| Formula | Space group | System | Method | dNN(Ag–P) at q = -2 [Å] | Ag displacement from the ideal lattice site, charge state -2 [Å] |
|---|---|---|---|---|---|
| tetragonal InAlP₂ | No. 115 | point defect Ag_In | HSE06 | 2.49 | 0.01 |